DFT results

compound, space group, functional, remark, mixing energy relative to MoPt2Se5Te and MoPt2S5Te in the Cm structure [meV/atom]
MoPt2Se2S3Te, #1, HSE, doubtful: it includes the strain energy of another functional's geometry, -0.781